| crystal | system | functional | remark | ¹¹B isotropic HFCC [MHz] | dipolar hyperfine coupling T of ¹¹B (A∥ = a_iso + 2T) [MHz] | e²qQ/h for ¹¹B [MHz] | site spin magnetisation (Voronoi-cell integration) [electrons] |
|---|---|---|---|---|---|---|---|
| c-BN | complex of an interstitial H atom and a substitutional Mg impurity at the B site (H_{i}–Mg_{B}), charge +1, spin 1/2, about Cs symmetry, nucleus: B with 4 N at 1.52 to 1.57 Å, 1.52 Å from the atom with the most spin, mean of 2 alike | DD-PBE0 on HSE06 geometries | probably depends on the cell's size | -14.3 | 1.38 | -0.33 | -0.002 |